DFT-PBEsol gives tin tungsten molybdenum selenide (Sn2WMoSe8) (#44) a DOS within ~0.4 eV of E_F of 0.260 states/eV per atom.